Formula, Symmetry, Case, Method, Result, measured
Li2O5SiV, P4/nmm, -, r²SCAN, crystal density 3.21 g/cm³; signed distance to the hull of all other phases (positive above) -7 meV/atom; E_coh 5.69 eV/atom, -
BeGaOs2, Fm-3m, treated as non-magnetic, r²SCAN, crystal density 15.31 g/cm³; E_coh 5.62 eV/atom; electronic density of states at the Fermi level N(E_F) 0.737 per eV per atom, -
BaMg3Sn9, C2/m, -, r²SCAN, crystal density 5.95 g/cm³; signed distance to the hull of all other phases (positive above) 167 meV/atom; E_coh 2.90 eV/atom; electronic density of states at the Fermi level N(E_F) 0.50 per eV per atom, -
GeN2Ti3, P6_3/mmc, -, GGA-PBEsol, crystal density 5.94 g/cm³; signed distance to the hull of all other phases (positive above) 7 meV/atom; electronic density of states at the Fermi level N(E_F) 0.43 per eV per atom, -
Ba3Hf2O7, I4/mmm, -, r2SCAN+rVV10, crystal density 7.78 g/cm³; signed distance to the hull of all other phases (positive above) -1 meV/atom; E_coh 6.92 eV/atom, -
Gd2Ge2In, P4/mbm, -, r²SCAN, crystal density 8.18 g/cm³; signed distance to the hull of all other phases (positive above) -13 meV/atom; E_coh 4.42 eV/atom; electronic density of states at the Fermi level N(E_F) 0.50 per eV per atom, -
Al16As15PS48, Cm, -, optB86b-vdW, crystal density 3.03 g/cm³; signed distance to the hull of all other phases (positive above) 44 meV/atom, -
AlCHf2 MAX phase, -, -, r²SCAN, crystal density 9.93 g/cm³; signed distance to the hull of all other phases (positive above) 22 meV/atom; electronic density of states at the Fermi level N(E_F) 0.27 per eV per atom, density = 9.94 g/cm³ (theoretical density from lattice parameters)
perovskite DyGaO3, -, -, r2SCAN+rVV10, crystal density 8.54 g/cm³; signed distance to the hull of all other phases (positive above) 11 meV/atom, -
In2NZr4, I4_1/amd, -, r²SCAN, crystal density 7.38 g/cm³; signed distance to the hull of all other phases (positive above) 51 meV/atom; E_coh 5.44 eV/atom; electronic density of states at the Fermi level N(E_F) 0.42 per eV per atom, -
CN2OSr2, R-3m, -, r2SCAN+rVV10, crystal density 3.84 g/cm³; signed distance to the hull of all other phases (positive above) 28 meV/atom; E_coh 5.66 eV/atom, -
Mg4SSe2Te, Pmn2_1, -, r²SCAN, crystal density 3.19 g/cm³; signed distance to the hull of all other phases (positive above) 18 meV/atom; E_coh 3.54 eV/atom, -
Ba16I48MgMn7, P-1, -, r2SCAN+U+rVV10, crystal density 5.02 g/cm³; signed distance to the hull of all other phases (positive above) 3 meV/atom, -
Mg2Rh3P, Cmmm, no spin, r²SCAN, crystal density 7.78 g/cm³; E_coh 4.47 eV/atom; electronic density of states at the Fermi level N(E_F) 0.394 per eV per atom, -
In2Pt3Sb, Cmcm, -, r2SCAN+rVV10, crystal density 12.90 g/cm³; signed distance to the hull of all other phases (positive above) -17 meV/atom; E_coh 5.00 eV/atom; electronic density of states at the Fermi level N(E_F) 0.37 per eV per atom, -
Sc2Rh3Au3, P4mm, -, r²SCAN, crystal density 12.68 g/cm³; signed distance to the hull of all other phases (positive above) 7 meV/atom; E_coh 5.03 eV/atom; electronic density of states at the Fermi level N(E_F) 0.74 per eV per atom, -
Be2MgP2, P-3m1, -, r²SCAN, crystal density 2.43 g/cm³; signed distance to the hull of all other phases (positive above) -81 meV/atom; E_coh 3.80 eV/atom, -
N3Sc2Ti, I4/mmm, -, r²SCAN, crystal density 4.67 g/cm³; signed distance to the hull of all other phases (positive above) 22 meV/atom; E_coh 6.60 eV/atom; electronic density of states at the Fermi level N(E_F) 0.23 per eV per atom, -
tongbaite (C2Cr3), -, -, r²SCAN, crystal density 6.71 g/cm³; E_coh 5.14 eV/atom; electronic density of states at the Fermi level N(E_F) 0.471 per eV per atom, "density = 6.68 g/cm³ (288 to 298 K), cohesive energy = 5.67 eV per atom (orthorhombic, atomization energy from thermochemical data at 298 K)"
spinel Cr2HgO4, -, -, r2SCAN+rVV10, crystal density 7.54 g/cm³; signed distance to the hull of all other phases (positive above) 40 meV/atom; E_coh 4.69 eV/atom, density = 7.54 g/cm³ (cubic F)
Rb2SeTe2Ti, Cmc2_1, -, r2SCAN+rVV10, crystal density 4.09 g/cm³; signed distance to the hull of all other phases (positive above) 54 meV/atom; E_coh 3.56 eV/atom, -
Cs3Cu4EuO32S8, P1, -, r2SCAN+U, crystal density 3.77 g/cm³, -
O4ScV, Cmcm, -, r2SCAN+U, crystal density 3.40 g/cm³; signed distance to the hull of all other phases (positive above) 12 meV/atom, O4ScV (I41/amd): density = 3600 kg/m³
CdHf7O16Sr, R3, -, r²SCAN, crystal density 9.17 g/cm³; signed distance to the hull of all other phases (positive above) 26 meV/atom; E_coh 7.26 eV/atom, -